Q: What does GGA-PBEsol give for W6Mo4Tc3Al (P4/mmm)?
A: The magnetization M is 0.00 Bohr magnetons per atom.

Q: What does r2SCAN+U give for rhombohedral Sr9Ni7O21 (R-3c, no. 167) (remark: the magnetic order is undecided)?
A: The magnetization M is 0.00 Bohr magnetons per atom.

Q: What does r²SCAN give for hexagonal BaMgZn4 (P6/mmm, no. 191)?
A: The magnetization M is 0.00 Bohr magnetons per atom.

Q: What does r²SCAN give for monoclinic KNa5AlAs3 (C2/m, no. 12)?
A: The magnetization M is 0.00 Bohr magnetons per atom.

Q: What does r2SCAN+rVV10 give for orthorhombic HfGeSi (Fdd2, no. 43)?
A: The magnetization M is 0.00 Bohr magnetons per atom.

Q: What does r²SCAN give for rhombohedral Ni12Al6Sb (R-3, no. 148)?
A: The magnetization M is 0.00 Bohr magnetons per atom.

Q: What does B3LYP give for tetragonal Ti9Sn4O26 (P42/mnm, no. 136)?
A: The magnetization M is 0.00 Bohr magnetons per atom.

Q: What does GGA-PBEsol give for orthorhombic CoNi2Ga2Ge (Amm2, no. 38)?
A: The magnetization M is 0.00 Bohr magnetons per atom.

Q: What does r²SCAN give for orthorhombic MgGe (Pnma, no. 62)?
A: The magnetization M is 0.00 Bohr magnetons per atom.

Q: What does r²SCAN give for tetragonal Li3CaPt2SnBi (P-4m2, no. 115)?
A: The magnetization M is 0.00 Bohr magnetons per atom.

Q: What does HSE06+D3 give for rhombohedral (SOF3)(BF4) (R3, no. 146)?
A: The magnetization M is 0.00 Bohr magnetons per atom.

Q: What does r²SCAN give for tetragonal Mo2Ge3 (P-4c2, no. 116) (remark: the magnetic order is undecided)?
A: The magnetization M is 0.00 Bohr magnetons per atom.

Task: estimate the r²SCAN result for rhombohedral MnNi4Al2Si (R-3m, no. 166).
Answer: magnetization M 0.00 Bohr magnetons per atom

Q: What does r²SCAN give for monoclinic CsRbHf6O13 (Cm, no. 8)?
A: The magnetization M is 0.00 Bohr magnetons per atom.

Task: estimate the r²SCAN result for tetragonal Zr4In2N (I41/amd, no. 141).
Answer: magnetization M 0.00 Bohr magnetons per atom

Task: estimate the r²SCAN result for TiSn3O8 (Immm).
Answer: magnetization M 0.00 Bohr magnetons per atom

Task: estimate the r2SCAN+rVV10 result for NaAlTe2 (Ibam).
Answer: magnetization M 0.00 Bohr magnetons per atom

Q: What does r2SCAN+rVV10 give for tetragonal MgSb2 (P43212, no. 96)?
A: The magnetization M is 0.00 Bohr magnetons per atom.

Task: estimate the r2SCAN+rVV10 result for monoclinic Se5S (C2/c, no. 15).
Answer: magnetization M 0.00 Bohr magnetons per atom

Q: What does r2SCAN+D4 give for SbTeBr (Pnma)?
A: The magnetization M is 0.00 Bohr magnetons per atom.

Q: What does r²SCAN give for GaAl6Sb7 (R3)?
A: The magnetization M is 0.00 Bohr magnetons per atom.

Q: What does r2SCAN+rVV10 give for rhombohedral CsLaTe2 (R-3m, no. 166)?
A: The magnetization M is 0.00 Bohr magnetons per atom.

Task: estimate the GGA-PBEsol result for orthorhombic copper ditelluride (Imm2, no. 44).
Answer: magnetization M 0.00 Bohr magnetons per atom

Task: estimate the r²SCAN result for monoclinic KMoF4 (P21/c, no. 14).
Answer: magnetization M 0.00 Bohr magnetons per atom